PBEsol run on NaLa2C3O9F (space group P-6m2) (remark: doubtful) finished: orientationally averaged effective hole mass (harmonic average) = 1.900 mₑ
HISS run on InHf₄N₄ (space group I4/m, tetragonal) finished: mean atomic volume = 14.1 A^3/atom